At the PBEsol level, CdGaSn2 (P4/mmm) shows a C44 of 7.18 GPa, a direction-averaged Drude plasma frequency of 9.806 eV, an unscreened plasma energy in the basal plane of 10.43 eV, a c-axis Drude plasma frequency of 8.425 eV, an orientationally averaged ρλ figure of merit of 7.316 10⁻¹⁶ Ω m² and an in-plane ρ_0 × λ (⊥ c) of 6.453 10⁻¹⁶ Ω m². At the SevenNet-l3i5 (machine-learned potential) level, tetragonal VPd₂Cu intermetallic (#123) shows a C44 of 60.74 GPa, a VRH Poisson's ratio of 0.356, an isotropic aggregate V_P of 4.501 km s⁻¹, a polycrystalline shear wave velocity of 2.126 km s⁻¹ and a Debye temperature (elastic) of 295.6 K. At the PBEsol level, cubic TaNbMoPd intermetallic (#216) shows a C44 of 84.52 GPa, a direction-averaged Drude plasma frequency of 5.707 eV, an orientationally averaged ρλ figure of merit of 6.452 10⁻¹⁶ Ω m², a VRH Poisson's ratio of 0.385, an isotropic aggregate V_P of 4.982 km s⁻¹ and a polycrystalline shear wave velocity of 2.155 km s⁻¹. At the MACE-MPA-0 (machine-learned potential) level, hexagonal ZrNi₂Al intermetallic (#194) shows a C44 of 65.18 GPa, a VRH Poisson's ratio of 0.298, an isotropic aggregate V_P of 6.058 km s⁻¹, a polycrystalline shear wave velocity of 3.248 km s⁻¹ and a Debye temperature (elastic) of 440.8 K. In the lab, ZrNi2Al (Heusler, Fm-3m) shows a Debye temperature of 276 K. According to PET-OMAD-S (machine-learned potential), KNa2YCl6 (R3) has a C44 of 8.12 GPa, a VRH Poisson's ratio of 0.332, an isotropic aggregate V_P of 3.478 km s⁻¹, a polycrystalline shear wave velocity of 1.744 km s⁻¹ and a Debye temperature (elastic) of 192.2 K. At the SevenNet-l3i5 (machine-learned potential) level, Rb2SF4Br2 (I4/mmm) shows a C44 of 2.54 GPa, a VRH Poisson's ratio of 0.363, an isotropic aggregate V_P of 2.436 km s⁻¹, a polycrystalline shear wave velocity of 1.131 km s⁻¹ and a Debye temperature (elastic) of 127.1 K. According to PET-OMat-S (machine-learned potential), VNi (P4/mmm) has a C44 of 124.1 GPa, a VRH Poisson's ratio of 0.304, an isotropic aggregate V_P of 6.347 km s⁻¹, a polycrystalline shear wave velocity of 3.365 km s⁻¹ and a Debye temperature (elastic) of 491.0 K. According to MACE-MPA-0 (machine-learned potential), hexagonal YPt₂Al₃ intermetallic (#191) has a C44 of 69.22 GPa, a VRH Poisson's ratio of 0.279, an isotropic aggregate V_P of 5.167 km s⁻¹, a polycrystalline shear wave velocity of 2.863 km s⁻¹ and a Debye temperature (elastic) of 365.6 K. According to PBEsol, trigonal Ta₄NbWC₃ (tantalum niobium tungsten carbide) (#156) has a C44 of 131.9 GPa, a VRH Poisson's ratio of 0.271, an isotropic aggregate V_P of 5.765 km s⁻¹, a polycrystalline shear wave velocity of 3.233 km s⁻¹ and a Debye temperature (elastic) of 450.9 K. According to PET-OMat-S (machine-learned potential), rhombohedral Pt₂AgB (platinum silver boride) (#160) has a C44 of 47.47 GPa, a VRH Poisson's ratio of 0.408, an isotropic aggregate V_P of 3.506 km s⁻¹, a polycrystalline shear wave velocity of 1.383 km s⁻¹ and a Debye temperature (elastic) of 190.3 K. At the MACE-MPA-0 (machine-learned potential) level, tetragonal WRh₄ intermetallic (#139) shows a C44 of 172.2 GPa, a VRH Poisson's ratio of 0.276, an isotropic aggregate V_P of 5.834 km s⁻¹, a polycrystalline shear wave velocity of 3.248 km s⁻¹ and a Debye temperature (elastic) of 441.2 K. According to PET-OMat-S (machine-learned potential), trigonal Ti₂SiMoC₄ (#156) has a C44 of 42.27 GPa, a VRH Poisson's ratio of 0.353, an isotropic aggregate V_P of 7.588 km s⁻¹, a polycrystalline shear wave velocity of 3.613 km s⁻¹ and a Debye temperature (elastic) of 521.6 K. According to SevenNet-l3i5 (machine-learned potential), tetragonal ZnVGe (zinc vanadium germanide) (#129) has a C44 of 18.93 GPa and a VRH Poisson's ratio of 0.390. At the PET-OMat-S (machine-learned potential) level, rhombohedral Zr₂CSb (#166) shows a C44 of 37.25 GPa, a VRH Poisson's ratio of 0.354, an isotropic aggregate V_P of 4.959 km s⁻¹, a polycrystalline shear wave velocity of 2.360 km s⁻¹ and a Debye temperature (elastic) of 300.1 K. According to PET-OMat-S (machine-learned potential), tetragonal Ru₂CaGeAs (#107) has a C44 of 47.48 GPa, a VRH Poisson's ratio of 0.265, an isotropic aggregate V_P of 5.049 km s⁻¹, a polycrystalline shear wave velocity of 2.854 km s⁻¹ and a Debye temperature (elastic) of 357.7 K. At the Stillinger-Weber (force field) level, rhombohedral Hg₇Se₅Te₂ (#160) shows a C44 of 15.51 GPa, a VRH Poisson's ratio of 0.344, an isotropic aggregate V_P of 2.919 km s⁻¹, a polycrystalline shear wave velocity of 1.424 km s⁻¹ and a Debye temperature (elastic) of 153.9 K.